Computed values

PrZn₃P₃ (P6₃/mmc) / DFT (r2SCAN) / effective mass of electrons: 0.45 m_0
YAgSn₂S₄ (P2/m) / DFT (r2SCAN) / effective mass of electrons: 0.58 m_0